Relaxed structures from a DFT study of Hf at the Σ11 (332)[1-10] symmetric tilt grain boundary in bcc Mo

They can include metastable forms and reference structures, such as a clean host or a free molecule. Learned potentials proposed many of the starting structures, and made any amorphous part.

A periodic cell (HfMo151), relaxed in r2SCAN with the first 24 atoms held:
152
Lattice="8.9117 5.225 0 -8.9117 5.225 0 0 0 25.9668" pbc="T T T"
Mo 0 1.098 0.653
Mo -4.456 6.323 0.653
Mo 0 6.323 0.653
Mo 4.456 6.323 0.653
Mo -6.684 4.911 0.96
Mo -2.228 4.911 0.96
Mo 2.228 4.911 0.96
Mo 6.684 4.911 0.96
Mo -4.456 3.46 1.868
Mo 0 3.46 1.868
Mo 4.456 3.46 1.868
Mo 0 8.685 1.868
Mo 0 0.848 24.099
Mo -4.456 6.073 24.099
Mo 0 6.073 24.099
Mo 4.456 6.073 24.099
Mo -2.228 2.299 25.007
Mo 2.228 2.299 25.007
Mo -2.228 7.524 25.007
Mo 2.228 7.524 25.007
Mo -4.456 3.711 25.314
Mo 0 3.711 25.314
Mo 4.456 3.711 25.314
Mo 0 8.936 25.314
Mo -2.229 2.025 2.45
Mo 2.227 2.025 2.452
Mo -2.229 7.249 2.451
Mo 2.227 7.25 2.453
Mo 0 0.581 3.147
Mo -4.455 5.806 3.147
Mo 0.001 5.806 3.148
Mo 4.457 5.806 3.147
Mo -6.683 4.394 3.78
Mo -2.227 4.394 3.783
Mo 2.228 4.394 3.781
Mo 6.685 4.394 3.782
Mo -4.455 2.961 4.49
Mo -0.001 2.961 4.489
Mo 4.458 2.962 4.492
Mo -0.002 8.187 4.492
Mo -2.225 1.534 5.137
Mo 2.231 1.537 5.137
Mo -2.225 6.762 5.141
Mo 2.231 6.762 5.137
Mo 0.003 0.103 5.814
Mo -4.455 5.331 5.814
Mo 0.003 5.331 5.815
Mo 4.457 5.328 5.814
Mo -2.224 3.906 6.488
Mo 2.23 3.9 6.483
Mo -2.225 9.126 6.492
Mo 2.23 9.124 6.483
Mo -0.001 2.476 7.156
Mo -4.451 7.698 7.161
Mo 0.004 7.698 7.161
Mo 4.466 7.701 7.156
Mo -6.681 6.266 7.837
Mo -2.225 6.267 7.837
Mo 2.232 6.265 7.837
Mo 6.687 6.268 7.835
Mo -4.455 4.844 8.48
Mo 0.01 4.844 8.482
Mo 4.463 4.842 8.476
Mo 0.003 10.067 8.477
Mo -2.222 3.42 9.193
Mo 2.227 3.4 9.179
Mo -2.223 8.64 9.191
Mo 2.24 8.626 9.178
Mo -0.004 2.003 9.826
Mo -4.433 7.224 9.837
Mo -0.013 7.224 9.836
Mo 4.471 7.227 9.826
Mo -2.223 5.74 10.546
Mo -6.704 5.77 10.504
Mo 2.26 5.771 10.505
Mo 6.69 5.763 10.531
Mo -4.451 4.334 11.087
Mo 0.008 4.335 11.086
Mo 4.424 4.354 11.087
Mo 0.044 9.579 11.086
Mo 2.2 2.923 12.013
Mo 2.267 8.147 12.008
Mo -2.222 2.9 12.056
Mo -0.009 1.505 12.334
Mo -4.597 6.673 12.328
Mo 0.146 6.676 12.329
Mo 4.475 6.731 12.334
Hf -2.225 8.13 12.306
Mo -4.449 4.152 13.632
Mo -0.006 4.154 13.631
Mo 4.424 4.183 13.621
Mo 0.035 9.408 13.62
Mo -6.697 5.568 13.998
Mo -2.227 5.553 13.993
Mo 2.245 5.567 13.995
Mo 6.687 5.61 14.016
Mo -4.43 7.035 14.836
Mo -0.025 7.035 14.836
Mo 0.004 1.813 14.853
Mo 4.451 7.037 14.853
Mo -2.228 3.232 15.45
Mo 2.231 3.213 15.446
Mo 2.227 8.438 15.447
Mo -2.227 8.457 15.474
Mo -4.458 4.665 16.14
Mo 0.005 4.666 16.139
Mo 4.455 4.666 16.144
Mo 0.003 9.89 16.144
Mo -6.68 6.073 16.777
Mo -2.229 6.072 16.785
Mo 2.224 6.073 16.777
Mo 6.683 6.079 16.783
Mo 0.002 2.279 17.484
Mo -4.456 7.501 17.48
Mo 0.003 7.5 17.482
Mo 4.457 7.504 17.484
Mo -2.228 3.701 18.135
Mo 2.228 3.699 18.134
Mo -2.228 8.924 18.13
Mo 2.227 8.924 18.134
Mo -4.455 5.125 18.811
Mo 0 5.124 18.81
Mo 4.456 5.124 18.809
Mo 0.001 10.35 18.809
Mo -2.228 1.324 19.481
Mo 2.228 1.324 19.482
Mo -2.228 6.549 19.482
Mo 2.227 6.549 19.482
Mo -4.456 2.747 20.154
Mo -0.001 2.747 20.153
Mo 4.455 2.747 20.151
Mo 0 7.972 20.151
Mo -6.684 4.173 20.831
Mo -2.227 4.174 20.832
Mo 2.228 4.173 20.83
Mo 6.684 4.174 20.831
Mo -0.002 0.369 21.478
Mo -4.457 5.594 21.477
Mo -0.001 5.594 21.477
Mo 4.454 5.594 21.478
Mo -2.227 1.799 22.186
Mo 2.229 1.798 22.185
Mo -2.228 7.023 22.186
Mo 2.228 7.023 22.186
Mo -4.456 3.205 22.821
Mo -0.001 3.204 22.821
Mo 4.455 3.204 22.821
Mo -0.001 8.429 22.822
Mo -6.685 4.649 23.515
Mo 2.227 4.649 23.515
Mo 6.683 4.649 23.515
Mo -2.229 4.65 23.515

A periodic cell (HfMo151), relaxed in r2SCAN with the first 24 atoms held:
152
Lattice="8.9117 5.225 0 -8.9117 5.225 0 0 0 25.9668" pbc="T T T"
Mo 0 1.098 0.653
Mo -4.456 6.323 0.653
Mo 0 6.323 0.653
Mo 4.456 6.323 0.653
Mo -6.684 4.911 0.96
Mo -2.228 4.911 0.96
Mo 2.228 4.911 0.96
Mo 6.684 4.911 0.96
Mo -4.456 3.46 1.868
Mo 0 3.46 1.868
Mo 4.456 3.46 1.868
Mo 0 8.685 1.868
Mo 0 0.848 24.099
Mo -4.456 6.073 24.099
Mo 0 6.073 24.099
Mo 4.456 6.073 24.099
Mo -2.228 2.299 25.007
Mo 2.228 2.299 25.007
Mo -2.228 7.524 25.007
Mo 2.228 7.524 25.007
Mo -4.456 3.711 25.314
Mo 0 3.711 25.314
Mo 4.456 3.711 25.314
Mo 0 8.936 25.314
Mo -2.229 2.012 2.45
Mo 2.227 2.011 2.449
Mo -2.228 7.236 2.445
Mo 2.227 7.237 2.448
Mo -0.001 0.568 3.15
Mo 4.456 5.792 3.149
Mo -4.454 5.793 3.153
Mo -0.004 5.793 3.154
Mo -6.684 4.373 3.781
Mo -2.228 4.374 3.787
Mo 2.229 4.374 3.781
Mo 6.684 4.371 3.783
Mo -4.457 2.939 4.489
Mo -0.002 2.939 4.49
Mo 4.457 2.934 4.489
Mo -0.003 8.16 4.489
Mo -2.227 1.509 5.143
Mo 2.229 1.506 5.139
Mo 2.229 6.73 5.138
Mo -2.227 6.731 5.15
Mo -0.002 0.074 5.813
Mo -4.457 5.294 5.82
Mo 0.003 5.295 5.819
Mo 4.459 5.298 5.813
Mo -2.228 3.867 6.487
Mo 2.229 3.861 6.488
Mo -2.227 9.088 6.487
Mo 2.227 9.086 6.488
Mo -4.448 7.656 7.149
Mo -0.004 7.656 7.149
Mo 0.006 2.433 7.153
Mo 4.454 7.657 7.151
Mo -6.687 6.214 7.834
Mo -2.227 6.218 7.848
Mo 2.234 6.213 7.834
Mo 6.684 6.232 7.846
Mo -4.436 4.797 8.498
Mo -0.015 4.797 8.497
Mo 4.47 4.8 8.481
Mo -0.008 10.027 8.481
Mo -2.227 3.3 9.204
Mo 2.261 3.34 9.155
Mo -2.225 8.573 9.2
Mo 2.202 8.566 9.153
Mo -0.001 1.931 9.813
Mo -4.475 7.169 9.809
Mo 0.023 7.17 9.809
Mo 4.46 7.154 9.812
Mo -6.706 5.729 10.534
Mo 2.254 5.73 10.531
Mo 6.686 5.688 10.604
Hf -2.225 5.627 10.832
Mo 4.462 4.267 11.044
Mo -0.001 9.491 11.041
Mo -4.595 4.218 11.058
Mo 0.145 4.219 11.058
Mo 2.23 2.887 12.108
Mo 2.236 8.111 12.117
Mo 0.01 1.458 12.319
Mo -4.499 6.72 12.315
Mo 0.046 6.721 12.312
Mo 4.449 6.683 12.319
Mo -2.222 2.849 12.553
Mo -2.221 8.118 12.641
Mo 4.471 4.24 13.593
Mo -4.391 4.251 13.585
Mo -0.055 4.252 13.585
Mo -0.003 9.467 13.591
Mo -6.675 5.629 14.033
Mo 2.228 5.627 14.032
Mo -2.223 5.705 14.123
Mo 6.688 5.695 14.068
Mo 0.014 1.887 14.811
Mo -4.468 7.113 14.824
Mo 0.021 7.113 14.822
Mo 4.451 7.113 14.811
Mo 2.224 3.286 15.422
Mo 2.24 8.511 15.422
Mo -2.224 3.28 15.469
Mo -2.223 8.521 15.463
Mo -4.454 4.719 16.144
Mo 0.008 4.717 16.144
Mo 4.458 4.723 16.143
Mo 0.007 9.947 16.144
Mo -6.683 6.126 16.782
Mo -2.224 6.13 16.782
Mo 2.232 6.125 16.782
Mo 6.687 6.132 16.783
Mo 0.008 2.329 17.474
Mo -4.457 7.556 17.476
Mo 0.009 7.555 17.475
Mo 4.455 7.554 17.475
Mo -2.226 3.743 18.142
Mo 2.231 3.747 18.132
Mo -2.226 8.968 18.14
Mo 2.232 8.972 18.132
Mo -4.451 5.165 18.811
Mo 0.001 5.166 18.811
Mo 4.46 5.166 18.812
Mo 0.001 10.391 18.813
Mo -2.226 1.365 19.484
Mo 2.228 1.361 19.481
Mo -2.226 6.591 19.486
Mo 2.229 6.586 19.481
Mo -4.459 2.778 20.151
Mo 0.004 2.779 20.15
Mo 4.452 2.778 20.151
Mo 0.005 8.005 20.151
Mo -6.682 4.201 20.828
Mo -2.227 4.202 20.835
Mo 2.23 4.201 20.828
Mo 6.685 4.204 20.834
Mo -0.001 0.391 21.478
Mo -4.457 5.616 21.479
Mo 0 5.615 21.479
Mo 4.456 5.617 21.478
Mo -2.227 1.819 22.184
Mo 2.229 1.816 22.185
Mo -2.227 7.044 22.183
Mo 2.228 7.041 22.185
Mo -4.458 3.218 22.821
Mo 0.001 3.217 22.821
Mo 4.455 3.218 22.82
Mo 0.001 8.442 22.82
Mo -6.685 4.66 23.515
Mo -2.229 4.659 23.515
Mo 2.228 4.659 23.515
Mo 6.683 4.659 23.515

A periodic cell (HfMo151), relaxed in r2SCAN with the first 24 atoms held:
152
Lattice="8.9117 5.225 0 -8.9117 5.225 0 0 0 25.9668" pbc="T T T"
Mo 0 1.098 0.653
Mo -4.456 6.323 0.653
Mo 0 6.323 0.653
Mo 4.456 6.323 0.653
Mo -6.684 4.911 0.96
Mo -2.228 4.911 0.96
Mo 2.228 4.911 0.96
Mo 6.684 4.911 0.96
Mo -4.456 3.46 1.868
Mo 0 3.46 1.868
Mo 4.456 3.46 1.868
Mo 0 8.685 1.868
Mo 0 0.848 24.099
Mo -4.456 6.073 24.099
Mo 0 6.073 24.099
Mo 4.456 6.073 24.099
Mo -2.228 2.299 25.007
Mo 2.228 2.299 25.007
Mo -2.228 7.524 25.007
Mo 2.228 7.524 25.007
Mo -4.456 3.711 25.314
Mo 0 3.711 25.314
Mo 4.456 3.711 25.314
Mo 0 8.936 25.314
Mo -2.228 2.027 2.454
Mo 2.227 2.029 2.451
Mo -2.228 7.255 2.453
Mo 2.229 7.253 2.451
Mo 0.001 0.584 3.148
Mo -4.457 5.811 3.147
Mo 0.002 5.812 3.148
Mo 4.457 5.809 3.148
Mo -6.684 4.399 3.78
Mo -2.227 4.403 3.783
Mo 2.229 4.399 3.78
Mo 6.685 4.4 3.79
Mo -4.453 2.972 4.491
Mo -0.002 2.972 4.491
Mo 4.451 2.966 4.486
Mo 0.006 8.191 4.486
Mo 2.229 1.544 5.139
Mo -2.226 1.551 5.135
Mo -2.226 6.771 5.133
Mo 2.233 6.769 5.14
Mo 0.006 0.119 5.811
Mo -4.462 5.34 5.813
Mo 0.011 5.341 5.814
Mo 4.455 5.343 5.81
Mo -2.224 3.925 6.491
Mo 2.226 3.908 6.483
Mo 6.687 3.924 6.453
Mo 2.236 9.133 6.484
Mo 0.001 2.495 7.158
Mo -4.449 7.715 7.166
Mo 0.002 7.716 7.165
Mo 4.465 7.72 7.159
Mo -2.225 6.244 7.821
Mo -6.688 6.276 7.834
Mo 2.241 6.276 7.834
Mo 6.688 6.292 7.837
Mo -4.452 4.852 8.489
Mo 0.008 4.853 8.49
Mo 4.425 4.881 8.484
Mo 0.042 10.107 8.484
Mo -2.222 3.424 9.201
Mo 2.223 3.423 9.195
Mo 2.245 8.648 9.196
Hf -2.222 8.661 9.242
Mo 0.009 2.019 9.837
Mo 4.459 7.244 9.838
Mo -4.496 7.214 9.853
Mo 0.052 7.213 9.851
Mo -6.663 5.801 10.531
Mo 2.221 5.801 10.532
Mo -2.222 5.782 10.554
Mo 6.691 5.854 10.598
Mo -4.448 4.345 11.117
Mo 0.007 4.345 11.116
Mo 4.444 4.364 11.122
Mo 0.025 9.588 11.121
Mo -2.223 2.894 12.036
Mo 2.226 2.924 12.043
Mo 2.238 8.148 12.041
Mo -2.224 8.098 12.163
Mo 0.033 1.498 12.345
Mo -4.469 6.713 12.346
Mo 0.021 6.713 12.346
Mo 4.432 6.724 12.345
Mo -4.451 4.126 13.644
Mo -0.009 4.126 13.643
Mo 4.458 4.133 13.644
Mo -0.007 9.358 13.643
Mo -6.685 5.541 13.962
Mo 2.227 5.541 13.962
Mo -2.229 5.55 13.976
Mo 6.683 5.561 13.976
Mo -0.006 1.774 14.86
Mo -4.453 7.001 14.852
Mo -0.007 7.001 14.852
Mo 4.456 6.999 14.861
Mo 2.225 3.197 15.444
Mo 2.226 8.422 15.444
Mo -2.23 3.199 15.453
Mo -2.23 8.427 15.454
Mo -4.457 4.644 16.141
Mo -0.001 4.644 16.14
Mo 4.453 4.644 16.142
Mo 0.002 9.868 16.141
Mo -6.685 6.054 16.774
Mo -2.23 6.054 16.777
Mo 2.224 6.053 16.774
Mo 6.681 6.053 16.779
Mo 0 2.257 17.484
Mo -4.457 7.483 17.483
Mo -0.001 7.483 17.483
Mo 4.454 7.483 17.484
Mo -2.23 3.681 18.134
Mo 2.226 3.682 18.132
Mo -2.23 8.906 18.134
Mo 2.226 8.906 18.133
Mo -4.457 5.109 18.808
Mo -0.001 5.109 18.808
Mo 4.454 5.109 18.81
Mo 0 10.334 18.81
Mo -2.229 1.31 19.481
Mo 2.227 1.31 19.48
Mo -2.229 6.535 19.481
Mo 2.227 6.535 19.48
Mo -4.458 2.735 20.153
Mo -0.001 2.736 20.153
Mo 4.454 2.735 20.152
Mo -0.001 7.959 20.152
Mo -6.684 4.163 20.83
Mo -2.229 4.164 20.83
Mo 2.227 4.163 20.83
Mo 6.684 4.163 20.83
Mo -0.002 0.361 21.477
Mo -4.458 5.586 21.477
Mo -0.002 5.586 21.477
Mo 4.453 5.586 21.477
Mo -2.228 1.792 22.186
Mo 2.228 1.792 22.185
Mo -2.228 7.017 22.186
Mo 2.228 7.017 22.185
Mo -4.457 3.2 22.82
Mo -0.001 3.2 22.82
Mo 4.455 3.2 22.821
Mo -0.001 8.425 22.821
Mo -6.685 4.646 23.515
Mo -2.229 4.646 23.515
Mo 2.227 4.646 23.515
Mo 6.682 4.646 23.515

A periodic cell (HfMo151), relaxed in r2SCAN with the first 24 atoms held:
152
Lattice="8.9117 5.225 0 -8.9117 5.225 0 0 0 25.9668" pbc="T T T"
Mo 0 1.098 0.653
Mo -4.456 6.323 0.653
Mo 0 6.323 0.653
Mo 4.456 6.323 0.653
Mo -6.684 4.911 0.96
Mo -2.228 4.911 0.96
Mo 2.228 4.911 0.96
Mo 6.684 4.911 0.96
Mo -4.456 3.46 1.868
Mo 0 3.46 1.868
Mo 4.456 3.46 1.868
Mo 0 8.685 1.868
Mo 0 0.848 24.099
Mo -4.456 6.073 24.099
Mo 0 6.073 24.099
Mo 4.456 6.073 24.099
Mo -2.228 2.299 25.007
Mo 2.228 2.299 25.007
Mo -2.228 7.524 25.007
Mo 2.228 7.524 25.007
Mo -4.456 3.711 25.314
Mo 0 3.711 25.314
Mo 4.456 3.711 25.314
Mo 0 8.936 25.314
Mo -2.229 2.034 2.451
Mo 2.229 2.034 2.455
Mo -2.23 7.259 2.454
Mo 2.228 7.258 2.452
Mo -0.001 0.591 3.146
Mo -4.456 5.816 3.147
Mo 0.002 5.816 3.146
Mo 4.456 5.815 3.147
Mo -6.685 4.409 3.779
Mo -2.226 4.409 3.78
Mo 2.228 4.408 3.781
Mo 6.684 4.408 3.781
Mo -4.455 2.979 4.491
Mo -0.001 2.977 4.489
Mo 4.457 2.979 4.493
Mo 0.001 8.202 4.489
Mo -2.228 1.56 5.137
Mo 2.225 1.556 5.133
Mo -2.22 6.78 5.133
Mo 2.234 6.785 5.137
Mo -0.001 0.126 5.816
Mo -4.454 5.35 5.808
Mo 0.006 5.351 5.815
Mo 4.458 5.356 5.813
Mo -6.689 3.93 6.481
Mo -2.216 3.931 6.482
Mo 2.23 3.935 6.48
Mo 6.689 3.934 6.481
Mo -4.451 7.734 7.117
Mo -0.002 2.499 7.156
Mo 0.012 7.724 7.156
Mo 4.461 7.737 7.165
Mo -6.684 6.302 7.833
Mo -2.218 6.301 7.833
Mo 2.234 6.314 7.834
Mo 6.687 6.314 7.834
Mo -4.45 4.841 8.464
Mo 0.016 4.875 8.487
Mo 4.463 4.885 8.496
Mo -0.002 10.099 8.486
Mo -2.218 3.448 9.197
Mo 2.19 3.482 9.18
Mo -2.177 8.708 9.18
Mo 2.232 8.673 9.196
Mo 0 2.041 9.838
Hf -4.449 7.265 9.836
Mo 0.012 7.266 9.838
Mo 4.462 7.273 9.837
Mo -6.71 5.794 10.543
Mo -2.185 5.796 10.543
Mo 2.231 5.834 10.532
Mo 6.698 5.833 10.531
Mo -4.448 4.404 11.134
Mo 0.001 4.405 11.126
Mo 4.464 4.45 11.144
Mo 0.015 9.629 11.125
Mo -2.22 2.944 12.014
Mo 2.236 2.955 12.011
Mo -2.226 8.182 12.009
Mo 2.231 8.166 12.013
Mo 0.001 1.537 12.346
Mo 0.011 6.763 12.347
Mo 4.463 6.758 12.343
Mo -4.449 6.77 12.421
Mo -0.002 4.119 13.642
Mo -0.005 9.343 13.642
Mo -4.46 4.105 13.656
Mo 4.452 4.105 13.654
Mo -6.685 5.522 13.943
Mo -2.23 5.521 13.943
Mo 2.232 5.523 13.934
Mo 6.678 5.523 13.935
Mo -0.004 1.746 14.87
Mo -4.46 6.952 14.908
Mo -0.005 6.971 14.871
Mo 4.452 6.968 14.874
Mo -2.228 3.175 15.444
Mo 2.225 3.176 15.446
Mo -2.232 8.401 15.445
Mo 2.222 8.4 15.444
Mo 0 4.625 16.139
Mo 4.454 4.623 16.145
Mo -0.004 9.85 16.139
Mo -4.458 4.617 16.15
Mo -6.691 6.032 16.781
Mo -2.229 6.032 16.781
Mo 2.223 6.034 16.777
Mo 6.681 6.033 16.777
Mo -0.002 2.241 17.485
Mo -4.457 7.468 17.5
Mo -0.001 7.466 17.486
Mo 4.454 7.464 17.487
Mo -2.229 3.664 18.133
Mo 2.224 3.665 18.133
Mo -2.23 8.89 18.133
Mo 2.223 8.889 18.133
Mo -4.458 5.093 18.813
Mo -0.001 5.095 18.809
Mo 4.454 5.096 18.81
Mo -0.003 10.32 18.809
Mo -6.688 6.521 19.485
Mo -2.228 6.521 19.485
Mo 2.226 6.522 19.482
Mo 6.682 6.522 19.482
Mo -4.458 2.724 20.154
Mo -0.002 2.724 20.154
Mo 4.454 2.724 20.155
Mo -0.002 7.949 20.154
Mo -6.685 4.154 20.831
Mo -2.228 4.154 20.831
Mo 2.227 4.154 20.831
Mo 6.683 4.154 20.831
Mo -0.003 0.353 21.479
Mo -4.458 5.578 21.48
Mo -0.002 5.578 21.479
Mo 4.453 5.578 21.478
Mo -2.228 1.785 22.186
Mo 2.228 1.785 22.186
Mo -2.228 7.01 22.186
Mo 2.228 7.01 22.186
Mo -4.458 3.195 22.821
Mo -0.001 3.196 22.82
Mo 4.454 3.195 22.821
Mo -0.002 8.421 22.821
Mo -6.685 4.641 23.517
Mo -2.229 4.641 23.517
Mo 2.227 4.642 23.516
Mo 6.683 4.642 23.516

A periodic cell (HfMo151), relaxed in r2SCAN with the first 24 atoms held:
152
Lattice="8.9117 5.225 0 -8.9117 5.225 0 0 0 25.9668" pbc="T T T"
Mo 0 1.098 0.653
Mo -4.456 6.323 0.653
Mo 0 6.323 0.653
Mo 4.456 6.323 0.653
Mo -6.684 4.911 0.96
Mo -2.228 4.911 0.96
Mo 2.228 4.911 0.96
Mo 6.684 4.911 0.96
Mo -4.456 3.46 1.868
Mo 0 3.46 1.868
Mo 4.456 3.46 1.868
Mo 0 8.685 1.868
Mo 0 0.848 24.099
Mo -4.456 6.073 24.099
Mo 0 6.073 24.099
Mo 4.456 6.073 24.099
Mo -2.228 2.299 25.007
Mo 2.228 2.299 25.007
Mo -2.228 7.524 25.007
Mo 2.228 7.524 25.007
Mo -4.456 3.711 25.314
Mo 0 3.711 25.314
Mo 4.456 3.711 25.314
Mo 0 8.936 25.314
Mo -2.229 2.04 2.452
Mo 2.227 2.041 2.45
Mo -2.228 7.266 2.451
Mo 2.228 7.265 2.452
Mo 0 0.599 3.145
Mo -4.455 5.824 3.147
Mo 0 5.824 3.144
Mo 4.456 5.823 3.144
Mo -6.684 4.422 3.782
Mo -2.229 4.422 3.781
Mo 2.228 4.423 3.784
Mo 6.683 4.422 3.783
Mo -4.456 2.993 4.489
Mo -0.001 2.993 4.488
Mo 4.455 2.993 4.488
Mo 0.001 8.218 4.488
Mo -2.226 1.576 5.135
Mo 2.229 1.578 5.133
Mo -2.224 6.803 5.133
Mo 2.23 6.801 5.134
Mo 0.002 0.149 5.814
Mo -4.454 5.376 5.816
Mo 0 5.374 5.816
Mo 4.457 5.375 5.82
Mo -6.678 3.962 6.485
Mo -2.228 3.961 6.484
Mo 2.227 3.955 6.479
Mo 6.691 3.955 6.479
Mo 0.003 2.532 7.156
Mo -4.451 7.755 7.151
Mo 0.006 7.758 7.155
Mo 4.459 7.76 7.153
Mo -6.691 6.338 7.826
Mo -2.215 6.339 7.827
Mo 2.231 6.343 7.825
Mo 6.688 6.343 7.826
Mo -4.45 4.924 8.493
Mo 0.002 4.912 8.486
Mo 4.462 4.92 8.456
Mo 0.008 10.136 8.486
Mo -2.22 3.501 9.177
Mo 2.231 3.491 9.186
Mo -2.219 8.714 9.187
Mo 2.233 8.726 9.178
Mo -0.003 2.076 9.829
Mo -4.451 7.272 9.806
Mo 0.015 7.301 9.828
Mo 4.461 7.306 9.844
Mo -6.688 5.869 10.529
Mo -2.21 5.869 10.531
Mo 2.197 5.901 10.506
Mo 6.728 5.902 10.506
Mo -4.449 4.466 11.122
Mo 0.007 4.461 11.152
Hf 4.463 4.453 11.183
Mo 0.006 9.686 11.153
Mo -2.221 3.049 11.929
Mo 2.23 8.276 11.928
Mo 2.195 2.963 11.96
Mo -2.185 8.189 11.958
Mo -0.011 1.584 12.376
Mo -4.45 6.801 12.361
Mo 0.023 6.809 12.377
Mo 4.46 6.877 12.418
Mo 2.241 5.465 13.479
Mo 6.677 5.464 13.486
Mo -4.457 4.089 13.627
Mo -0.007 4.08 13.659
Mo 0.008 9.306 13.661
Mo 4.455 4.08 13.771
Mo -6.692 5.487 13.911
Mo -2.218 5.485 13.909
Mo 0.016 1.688 14.912
Mo -4.457 6.89 14.905
Mo -0.019 6.912 14.913
Mo 4.455 6.917 14.953
Mo -2.231 3.107 15.406
Mo 2.222 3.136 15.427
Mo 2.229 8.332 15.406
Mo -2.225 8.36 15.426
Mo -4.457 4.582 16.145
Mo -0.001 4.585 16.147
Mo -0.002 9.81 16.146
Mo 4.454 4.584 16.192
Mo -6.682 5.988 16.784
Mo -2.233 5.987 16.783
Mo 2.215 5.999 16.775
Mo 6.69 5.998 16.775
Mo 0 2.21 17.486
Mo -4.456 7.429 17.49
Mo -0.001 7.435 17.486
Mo 4.456 7.438 17.489
Mo -2.229 3.63 18.125
Mo 2.223 3.631 18.131
Mo -2.227 8.856 18.131
Mo 2.225 8.856 18.125
Mo -4.457 5.065 18.813
Mo -0.004 5.067 18.81
Mo 4.455 5.068 18.823
Mo 0.002 10.293 18.811
Mo -6.684 6.498 19.482
Mo -2.23 6.498 19.482
Mo 2.224 6.497 19.483
Mo 6.684 6.497 19.484
Mo -4.457 2.702 20.156
Mo -0.002 2.702 20.155
Mo 4.455 2.701 20.157
Mo 0 7.927 20.154
Mo -6.684 4.133 20.828
Mo -2.228 4.133 20.828
Mo 2.226 4.136 20.828
Mo 6.685 4.136 20.828
Mo -0.002 0.337 21.479
Mo -4.457 5.561 21.48
Mo -0.001 5.563 21.48
Mo 4.454 5.564 21.48
Mo -2.227 1.773 22.187
Mo 2.229 1.771 22.185
Mo -2.228 6.995 22.185
Mo 2.228 6.998 22.186
Mo -4.457 3.187 22.817
Mo -0.002 3.187 22.819
Mo 4.454 3.187 22.819
Mo -0.001 8.412 22.819
Mo -6.684 4.634 23.518
Mo -2.229 4.634 23.518
Mo 2.227 4.633 23.517
Mo 6.683 4.633 23.516
